Computed values

1. HfNb2Te6 (space group C2/m): rVV10 density of states within about 0.2 eV of the Fermi energy 0.561 states/eV per atom, VRH shear modulus G 22.61 GPa, Young's modulus (Voigt–Reuss–Hill average) 56.12 GPa, Poisson's ratio νH in the Hill approximation 0.241